Simulation summary

crystal; case; theory; remark; result
the gas-phase reaction Rh(hfac)(C2H4)2 → Rh(hfac)(C2H4) + C2H4; hfac: hexafluoroacetylacetonato; PBE0-D3(BJ); not checked against measurements; "bond dissociation enthalpy at 298 K 179.2 kJ/mol; reaction entropy at 298 K and 1 bar 179 J/(mol K)"
gas-phase reaction MoCl4(NCMe)2 → MoCl4(NCMe) + MeCN; NCMe: acetonitrile; r2SCAN-D4//PBE0-D3(BJ); this method missed its lab check; bond dissociation enthalpy at 298 K 55.6 kJ/mol
gas-phase reaction YCp2Et → YCp2 + Et; -; CCSD(T)//PBE0-D3(BJ); "not checked against measurements; the program warned about an electronic state"; bond dissociation enthalpy at 298 K 280.7 kJ/mol
the gas-phase reaction TeCl(OtBu) → TeCl + OtBu; -; ωB97M-V//PBE0-D3(BJ); "not checked against measurements; spin-orbit coupling is treated only roughly"; "bond dissociation enthalpy at 298 K 220.9 kJ/mol; Gibbs energy of reaction at 298 K and 1 bar 172 kJ/mol; Gibbs energy of reaction at 500 K and 1 bar 138 kJ/mol; Gibbs energy of reaction at 700 K and 1 bar 103 kJ/mol"
gas-phase reaction AlMe2(SMe) → AlMe2 + SMe; -; ωB97M-V//PBE0-D3(BJ); not checked against measurements; "bond dissociation enthalpy at 298 K 389.6 kJ/mol; Gibbs energy of reaction at 298 K and 1 bar 347 kJ/mol; Gibbs energy of reaction at 500 K and 1 bar 315 kJ/mol; Gibbs energy of reaction at 700 K and 1 bar 284 kJ/mol"
gas-phase reaction MoF4(OH) → MoF3(OH) + F; -; CCSD(T)//PBE0-D3(BJ); -; bond dissociation enthalpy at 298 K 416.2 kJ/mol
gas-phase reaction MoCpEt(CO)3 → MoCp(CO)3 + Et; -; CCSD(T)//PBE0-D3(BJ); -; bond dissociation enthalpy at 298 K 187.1 kJ/mol
the gas-phase reaction MgCp2(NHMe2) → MgCp2 + HNMe2; -; ωB97M-V//PBE0-D3(BJ); not checked against measurements; "bond dissociation enthalpy at 298 K 51.0 kJ/mol; Gibbs energy of reaction at 298 K and 1 bar 6 kJ/mol; Gibbs energy of reaction at 500 K and 1 bar -27 kJ/mol; Gibbs energy of reaction at 700 K and 1 bar -59 kJ/mol"
gas-phase reaction Fe(C2Me2)(CO)4 → Fe(CO)4 + butyne; C2Me2: 2-butyne, butyne: 2-butyne; ωB97M(2)//PBE0-D3(BJ); "this method missed its lab check; far from the other functionals; a ground state's spin is unsure"; bond dissociation enthalpy at 298 K 202.9 kJ/mol
gas-phase reaction ZnMe(acac) → Zn(acac) + Me; acac: acetylacetonato; ωB97M(2)//PBE0-D3(BJ); the same calculation in ωB97M-V missed its lab check; bond dissociation enthalpy at 298 K 313.3 kJ/mol
gas-phase reaction AsH2(NMe2) → AsH2 + NMe2; -; r2SCAN-D4//PBE0-D3(BJ); not checked against measurements; bond dissociation enthalpy at 298 K 200.7 kJ/mol
the gas-phase reaction Sr(OAc)2 → Sr(OAc) + OAc; -; PBE0-D3(BJ); not checked against measurements; "bond dissociation enthalpy at 298 K 507.3 kJ/mol; reaction entropy at 298 K and 1 bar 175 J/(mol K)"